According to PBEsol, the neutral Ca vacancy in CaFe$_{2}$Al$_{3}$ (space group Cmcm) (calculated in a cell of 24 atoms) has a density of states N(E) averaged over approximately E$_{F}$ ± 0.4 eV of 0.624 states/eV per atom, a near-E$_{F}$ spin polarization of -14.18 %, a net spin magnetisation per cell of 8.467 μ_B and a maximum local spin moment of 1.236 μ_B. At the BEEF-vdW level, Co substituting for Zn (next to 10 Zn) in MgNiZn11 (space group P-1) (1 in 22) shows a density of states N(E) averaged over approximately E$_{F}$ ± 0.4 eV of 0.339 states/eV per atom. At the PBEsol level, a (11-20) film of KCuCl2 (about 10 Å thick (on the ordered crystal's own axes), with Cs for the outermost K) shows an average nearest-neighbor distance of 2.356 angstrom, a vertical height h between the lowest and highest atoms of 7.634 angstrom and a substituent–host NN distance in the slab of 3.333 angstrom. At the optB88-vdW level, BaPd2Ge (space group R-3m) (remark: doubtful: it includes the strain energy of another functional's geometry) shows a ΔE$_{f}$ of -0.68 eV per atom.